Calculations on tetragonal (P42/nmc) Hf0.75Zr0.25O2 with Gd on 6.25% of the cation sites and compensating vacancies on 1.56% of the O sites (stress-free, one quasi-random Hf23Zr7Gd2O63 cell) with r2SCAN+rVV10 (remark: this method missed its lab check) yield an energy relative to the polar o-phase (Pca2_1) of 30.5 meV per formula unit. Calculations on the reaction Hf(CH3O)(MeCp)2(NH)* → Hf(CH3OH)(MeCp)2N* on Hf/N-terminated HfN(100) with r2SCAN+rVV10//rev-vdW-DF2 (remark: the same calculation in rev-vdW-DF2 missed its lab check) yield a transition-state energy relative to the adsorbed reactant of 2.75 eV. With GGA-PBEsol, we obtain for randomly placed Cu atoms on Al sites in Al in Fm-3m (12.0 per 100 lattice sites) a volumetric mass density of 3.36 g/cm3 and a volume change relative to the perfect crystal with the same number of lattice sites (uncertainty at least 0.5 percentage points) of -4.4 %. With PBEsol on r2SCAN+rVV10 geometries, we obtain for TiO$_2$:Zn,Ta (rutile, 2 Zn_Ti + 4 Ta_Ti in 12 f.u.) (lowest arrangement found, stress-free, space group Cmmm, the ideal rutile cell's axes a ≤ b) (remark: not checked against measurements) an average zinc Born charge along a of 2.49 e, an avg. Zn Born effective charge (BEC, bb component) of 2.49 e, a mean Z*$_{cc}$(Zn) of 2.87 e, an average oxygen Born charge along a of -2.98 e, an avg. O Born effective charge (BEC, bb component) of -2.98 e and a mean Z*$_{cc}$(O) of -3.25 e. With HSE06 on r2SCAN geometries, we obtain for a recoiling O atom in Si$_2$N$_2$O (disilicon dinitride oxide) (sinoite lattice with c < b < a, 2-fold Si-coordinated site, cell size 200 atoms, temperature 0 K, [-0.39 1 -0.21] knock-on, 48° off the vector to a bonded neighbour, N atom 2.6 Å ahead with a lateral offset of 0.6 Å, one simulation with 22.6 eV transferred to the struck atom) (remark: not checked against measurements) a maximum potential energy along the trajectory relative to the perfect crystal of 18.89 eV. With RPBE on r2SCAN geometries, we obtain for a recoiling As atom in AlAs in F-43m (bonded to 4 Al, 144-atom cell at 0 K, kicked along [0.17 -1 0.01], 48° from pointing at a bonded neighbour, on a line that passes 1.6 Å from the Al atom 4.4 Å ahead, one trajectory after a recoil of 17.2 eV) (remark: not checked against measurements) a stored energy of the relaxed damage of 7.19 eV. With r²SCAN, we obtain for GaSb (F-43m) with Si on 6.25% of the Sb sites (1.1×10²¹ cm⁻³) (periodic array of neutral dopants, at the undoped r2SCAN+rVV10 lattice, no spin-orbit coupling) (remark: the same calculation in HSE06 missed its lab check) a computed hole-induced band gap change in the pristine host (jellium model, equal carrier density) of 0.001 eV, an absorption-edge upshift ΔE (undoped host + jellium, same hole concentration p) of 0.710 eV, a hole effective mass from the plasma frequency (undoped host in jellium, same p) of 0.350 m0 and an unscreened plasma frequency ħω_p (undoped host, same hole density, compensating jellium) of 2.08 eV. Calculations on ruthenium grain-boundary diffusion along the CSL Σ5 (210)[001] symmetric tilt boundary in face-centred cubic rhodium with RPBE (remark: the same calculation in r2SCAN missed its lab check; not relaxed in its magnetic state) yield a segregation energy relative to the most stable site in bulk Rh (negative = favourable) of -0.05 eV. With r²SCAN, we obtain for Y-doped polar orthorhombic ZrO$_2$ (Pca2₁) with Y on 12.5% of cation sites and charge-compensating vacancies on 3.12% of O sites (in-plane cell vectors of the polar phase's (111) plane scaled by +2% biaxial strain, own orientation of lowest energy, one special quasi-random Zr$_{28}$Y$_4$O$_{62}$ cell) (remark: not checked against measurements; the polar phase is strongly distorted; a more distorted form of the stress-free polar phase is lower; the best-oriented polar phase is strongly distorted) an energy relative to the polar orthorhombic Pca2_1 film of 0.0 meV per formula unit. Calculations on wurtzite AlN with Mg on 25% of the cation sites and Hf on 25% of the cation sites, with the dopants filling whole columns along c (stress-free, Al24Mg12Hf12N48 cell, uniform polarization reversal through the layered hexagonal structure) with LDA (remark: not checked against measurements) yield a ΔE$_{sw}$ (switching barrier) of 24.9 meV per formula unit, an energy difference between the reversed and initial states at fixed dopant positions of -1.5 meV per formula unit and a c-axis spontaneous polarization, half the polarization change on switching of 89.8 μC cm⁻². With DD-PBE0 on HSE06 geometries, we obtain for the point defect Cu$_\text{Hf}$ in HfSiO$_4$ (hafnium silicate) in I4$_1$/amd (q = +1, S = 2, approximate C1 symmetry) (remark: a lower, rearranged state exists) a sum of Cu atomic spin populations of 1.08 electrons, a sum of Hf atomic spin populations of -0.02 electrons, a sum of O atomic spin populations of 2.95 electrons and a sum of Si atomic spin populations of -0.02 electrons. With ωB97X-D3(BJ), we obtain for the reactant complex of the gas-phase ligand exchange Ni(CH3)Cl + Al(CH3)3 → Ni(CH3)2 + Al(CH3)2Cl (triplet) a MBO(C–Al) for the additional bond between reactants 1 and 2 of 0.68, a total Hirshfeld charge of the reactant 1 fragment of -0.11 e and an excess of spin-up over spin-down electrons on the first reactant's atoms of 1.79. With HSE, we obtain for interstitial Pt in anatase TiO2 in I41/amd (in the lowest form on its migration path) (remark: not checked against measurements) a lowest eigenvalue of the elastic dipole tensor in charge state +2, with the Fermi level at the VBM (positive for lattice expansion) of 12.3 eV, an elastic dipole P$_{mid}$ (intermediate eigenvalue, positive for outward expansion of the crystal), charge +2, E$_F$ = VBM of 15.0 eV and a largest principal value of the elastic dipole tensor in charge state +2 with the Fermi level at the VBM (positive for lattice expansion) of 15.0 eV. Calculations on an O atom (bonded to 3 Ga; 2.63 Å from the defect) at an O vacancy holding one H (charge -1; as H on metal; the missing O was bonded to 2 In and 1 Ga; nearest metals In at 1.9 Å, In at 1.9 Å, Ga at 1.9 Å, In at 3.3 Å and Ga at 3.5 Å) in amorphous indium gallium oxide with an atomic In:Ga ratio of 1:2 with HSE06 on r2SCAN geometries (remark: such values missed their lab check; a learned potential made the glass; metals trap two of the electrons, and in HSE06 such forms are almost never as stable as charge +1) yield a ¹⁷O quadrupolar coupling constant C_Q of 5.01 MHz. With r2SCAN+rVV10, we obtain for the removal of one surface atom as GeCl2(g) on Cl-exchanged Ge(100)-(2×1):H (one H per dimer atom) with 6.3 H per nm² converted to Cl (in-plane supercell area: 1.28 nm2) (remark: not checked against measurements; an upper bound) an energy cost of removal at the easiest site found, with any ligands abstracted from the surface of 3.69 eV. Calculations on the ligand transfer F* + BBr3 → Br* + BFBr2, which hands Br to a top Zr atom (originally bonded to 5 F and 3 O) on fluorine-terminated m-ZrO$_2$($\bar{1}$11) with a F surface density of 18.0 nm⁻² (in-plane supercell area: 1.33 nm2) with RPBE//r2SCAN+rVV10 (remark: r2SCAN+rVV10 missed its lab check on barriers; a higher saddle may lie on the way; the starting site has a lower form; the surface is metastable, as it has a lower form) yield a ΔE‡ relative to the adsorbed state of 1.19 eV, a relative energy of the transition state, with the separated reactants as zero of 1.56 eV and a reverse activation energy from an intermediate of 0.01 eV.